Calculated properties

Formula & Case & Functional & Remark & Molecular adsorption energy (negative if bound) [eV] \\
\hline
a-HfO$_2$ (6.7 OH/nm²) & methoxo(methyl)bis(methylcyclopentadienyl)hafnium adsorbed on a full inhibitor layer of (dimethylamino)trimethylsilane (bound by SiMe3(NMe2) + H* → SiC3H9* + C2H7N; 2.5 per nm²), slab cell with a surface area of 1.19 nm² & rev-vdW-DF2//r²SCAN+rVV10 & not checked against measurements; includes a rearrangement of the surface; one patch of a glass that a learned potential made & -0.67 \\
β-Si$_3$N$_4$(0001) with mixed OH/NH termination (6.0 and 6.0 groups per nm², respectively) & H2O adsorbed on a full inhibitor layer of bis(dimethylamino)dimethylsilane (bound by SiMe2(NMe2)2 + H* → SiC4H12N* + C2H7N; 2.0 per nm²), slab cell with a surface area of 1.50 nm² & r²SCAN+rVV10 & this method missed its lab check on layers' densities and losses; the slab has a lower form & -0.44 \\
bare Ru(0001) & dicarbonyl(cyclopentadienyl)cobalt adsorbed on a full inhibitor layer of aniline (bound by aniline → C6H6N* + ½ H2; 1.9 per nm²), less one molecule per cell,, 1.57 nm² cell & rev-vdW-DF2//r²SCAN+rVV10 & not checked against measurements & -3.48 \\
bare W(110) & MoOCl4 adsorbed on a full inhibitor layer of butanethiol (bound by BuSH → C4H9* + S* + ½ H2; 2.7 per nm²), 1.48 nm² cell & rev-vdW-DF2//r²SCAN+rVV10 & not checked against measurements; the inhibitors move aside, over an unknown barrier & -2.00 \\
SiOCH, modeled as methylated amorphous SiO$_2$ with 2.8 Si-CH$_3$ and 1.4 OH per nm² & tricarbonyl(2,3-dimethylbutadiene)ruthenium adsorbed, slab cell with a surface area of 1.45 nm² & optB88-vdW//r²SCAN+rVV10 & not checked against measurements; one patch of a glass that a learned potential made; the slab may have a lower form & -0.89 \\
H-capped silicon (100)-(2×1) surface, one H on each atom of the dimers & bis(cyclopentadienyl)ruthenium adsorbed, slab cell with a surface area of 1.18 nm² & rev-vdW-DF2//r²SCAN+rVV10 & not checked against measurements & -0.53 \\
bare Mo(110) & MoO2Cl2 adsorbed on a full inhibitor layer of trimethylamine (bound by NMe3 → C3H8N* + ½ H2; 3.3 per nm²), 1.54 nm² cell & rev-vdW-DF2//r²SCAN+rVV10 & not checked against measurements & -4.26 \\
bare TiN(100) slab & bis(ethylcyclopentadienyl)ruthenium adsorbed, slab cell with a surface area of 1.16 nm² & RPBE//r²SCAN+rVV10 & not checked against measurements; its electronic state is in doubt & 0.58 \\
a-Al$_2$O$_3$ (7.2 OH/nm²) & H2 adsorbed on a full inhibitor layer of methanesulfonic acid (bound by MeSO3H + OH* → CH3SO3* + H2O; 3.6 per nm²), slab cell with a surface area of 1.11 nm² & HSE06-D3(BJ)//r²SCAN+rVV10 & r2SCAN+rVV10 missed its lab check on layers' densities and losses; one patch of a glass that a learned potential made; the reference surface relaxed to a lower form; the slab has a lower form & -0.09 \\
clean Cu(100) & MoF6 adsorbed, slab cell with a surface area of 1.01 nm² & RPBE//r²SCAN+rVV10 & not checked against measurements & -0.32 \\
a-TiO$_2$ (4.1 OH/nm²) & tetrakis(dimethylamido)hafnium adsorbed on a full inhibitor layer of pyridine (bound by pyridine + H* → C5H6N*; 1.4 per nm²), slab cell with a surface area of 1.46 nm² & rev-vdW-DF2//r²SCAN+rVV10 & not checked against measurements; one patch of a glass that a learned potential made; the reference layer relaxed to a lower form & -1.44 \\
clean Co(0001) & tricarbonyl(trimethylenemethane)ruthenium adsorbed on a full inhibitor layer of butanethiol (bound by BuSH → C4H9S* + ½ H2; 6.1 per nm²), slab cell with a surface area of 1.47 nm² & optB88-vdW//r²SCAN+rVV10 & not checked against measurements & -0.38 \\
AlN(0001) slab in which three of every four top aluminum atoms carry NH$_2$ and the fourth carries NH$_3$ & (2,4-dimethylpentadienyl)(ethylcyclopentadienyl)ruthenium adsorbed, slab cell with a surface area of 1.00 nm² & rev-vdW-DF2//r²SCAN+rVV10 & not checked against measurements; crowded by its periodic images; the polar slab has an unscreened field & -0.69 \\
Cu native-oxide surrogate, Cu$_2$O(100) with 5.6 bridging OH per square nanometer & tricarbonyl(trimethylenemethane)ruthenium adsorbed on a full inhibitor layer of aniline (bound by aniline + OH* → C6H6N* + H2O; 4.2 per nm²), less one molecule per cell,, slab cell with a surface area of 1.43 nm² & rev-vdW-DF2//r²SCAN+rVV10 & not checked against measurements & -0.48 \\